Calculated properties

## AlPSiS in P3m1, no. 156, ultrathin sheet, 2 layers
rVV10 results
remark: doubtful: two programs disagree under rVV10
me*: 0.77 mₑ

## In3GaP2Sb2 in Amm2
hybrid DFT (HSE06) results
remark: doubtful: the gap is so narrow that the bands may be inverted
me*: 0.04 mₑ

## Na2LiBa3SbBi2 in Amm2, no. 38
BEEF-vdW results
me*: 0.12 mₑ

## SiP in R3m, no. 160, ultrathin sheet, 1 layer
HSE12 results
me*: 0.24 mₑ

## RhAl3S6 in R-3, no. 148
hybrid DFT (HSE06) results
me*: 0.66 mₑ

## Pb2SiGeO6 in Fm-3m
hybrid DFT (HSE06) results
me*: 0.25 mₑ

## NiCO5 in P1, sheet, 1 layer
r2SCAN+rVV10 results
remark: doubtful: the run may have ended in a false, metastable or unconverged electronic or spin state
me*: 2.44 mₑ

## Ca2CdO3 in Immm, no. 71
OFR2 results
me*: 0.33 mₑ

## YAgTeS in Cmm2, no. 35
DFT (LDA) results
me*: 0.37 mₑ

## Na2LiCoH6 in Fm-3m
SOGGA results
me*: 0.85 mₑ

## Sb2SeTe2 in C2/m, no. 12, ultrathin sheet, 1 layer
rev-vdW-DF2 results
me*: 0.11 mₑ

## HgB2SnO6 in R-3, no. 148
DFT (LDA) results
me*: 0.43 mₑ

## Hg2Mg5CdTe8 in Pm, no. 6
DFT (r2SCAN) results
me*: 0.11 mₑ

## CdZn2SeTe2 in I-4m2, no. 119
TASK results
me*: 0.14 mₑ

## Sc4SiGe3O14 in R-3m, no. 166
DFT (PBEsol) results
me*: 1.68 mₑ

## CdCl2-type MgCl2, ultrathin sheet, 4 layers
HLE16 results
me*: 0.52 mₑ

## Pb3S2Te in C2/c, no. 15
LAK results
remark: doubtful
me*: 0.19 mₑ

## Si2Sb2Te3S3 in P1, no. 1
LMBJ results
remark: doubtful
me*: 0.45 mₑ

## ScPS4 in P-1, no. 2, ultrathin sheet, 2 layers
r2SCAN+D3(BJ) results
remark: doubtful: the result may have an error that comes from the set-up or the analysis
me*: 1.23 mₑ

## Ba2MgSeO6 in Fm-3m, no. 225
SOGGA results
me*: 0.30 mₑ

## Mg4SiGeO8 in F-43m, no. 216
DFT (PBEsol) results
me*: 0.36 mₑ

## K2Al2Se3S in P1, no. 1
DFT (PBEsol) results
me*: 0.27 mₑ

## RbLi2F3 in I4/mmm
WC results
me*: 0.56 mₑ

## FrNaH2 in P4/nmm
hybrid DFT (HSE06) results
me*: 0.42 mₑ

## Pb7Se6Te in C2/m
HISS results
me*: 0.15 mₑ

## BaCaAs2 in P-6m2
DFT (r2SCAN) results
remark: doubtful: the gap is so narrow that the bands may be inverted
me*: 0.23 mₑ

## InSb2S4F in C2/m
SOGGA11 results
me*: 0.33 mₑ

## K2NaYCl6 in R-3, no. 148
WC results
remark: doubtful
me*: 1.84 mₑ

## Ta2Cr2O11 in R-3m, no. 166
r2SCAN+rVV10 results
remark: doubtful
me*: 1.25 mₑ

## Sr3Sn2GeF18 in R32, no. 155
GAM results
me*: 0.74 mₑ

## K5AuI4 in I4/mmm, no. 139
DFT (r2SCAN) results
me*: 0.66 mₑ

## FrNa2Li3P2 in R-3m, no. 166
DFT (PBEsol) results
me*: 0.15 mₑ